Compound & Symmetry & Theory & Result \\
\hline
NbTi$_{2}$ & Pmmn & r2SCAN meta-GGA & resistivity times mean free path along worst axis 18.7 ×10⁻¹⁶ Ω m² \\
FePt5Ag2 & I4/mmm & r2SCAN meta-GGA & resistivity times mean free path along worst axis 20.0 ×10⁻¹⁶ Ω m²; spin polarisation of current 39 % \\
CaMg7Al5 & Imm2 & r2SCAN meta-GGA & resistivity times mean free path along worst axis 19.6 ×10⁻¹⁶ Ω m² \\
Al$_{3}$Pt$_{2}$Y & C2/m & r2SCAN meta-GGA & resistivity times mean free path along worst axis 26.1 ×10⁻¹⁶ Ω m² \\
InAu$_{2}$Ag$_{3}$ & C2/c & r2SCAN meta-GGA & resistivity times mean free path along worst axis 13.4 ×10⁻¹⁶ Ω m² \\
TiTa3Ge2C2 & P3m1 & r2SCAN meta-GGA & resistivity times mean free path along worst axis 22.9 ×10⁻¹⁶ Ω m² \\
BaMgRuGa2 & P4/mmm & r2SCAN meta-GGA & resistivity times mean free path along worst axis 32.5 ×10⁻¹⁶ Ω m² \\
Y$_{6}$GeSb$_{2}$Se$_{3}$ & C2/m & r2SCAN+rVV10 & resistivity times mean free path along worst axis 26.3 ×10⁻¹⁶ Ω m² \\
Ca3Y5Se8 & R-3m & r2SCAN meta-GGA & resistivity times mean free path along worst axis 22.8 ×10⁻¹⁶ Ω m² \\
Al$_{2}$ZnAg$_{4}$La & R$\bar{3}$m & r2SCAN meta-GGA & resistivity times mean free path along worst axis 24.2 ×10⁻¹⁶ Ω m² \\
GaRhTi$_{2}$ & Cmmm & r2SCAN meta-GGA & resistivity times mean free path along worst axis 19.0 ×10⁻¹⁶ Ω m² \\
Na3CeMn2Se6 & C2/m & r2SCAN meta-GGA & resistivity times mean free path along worst axis 277 ×10⁻¹⁶ Ω m²; spin polarisation of current 100 % \\
Hf8Pd3In & P4/mmm & r2SCAN meta-GGA & resistivity times mean free path along worst axis 28.0 ×10⁻¹⁶ Ω m² \\
MoNb$_{4}$Si$_{3}$ & I4/mcm & r2SCAN meta-GGA & resistivity times mean free path along worst axis 23.4 ×10⁻¹⁶ Ω m² \\
Al$_{9}$Pt$_{3}$Sr & R32 & r2SCAN meta-GGA & resistivity times mean free path along worst axis 55.7 ×10⁻¹⁶ Ω m² \\
Ni$_{7}$Cr & P4/mmm & r2SCAN meta-GGA & resistivity times mean free path along worst axis 7.63 ×10⁻¹⁶ Ω m²; spin polarisation of current -10 % \\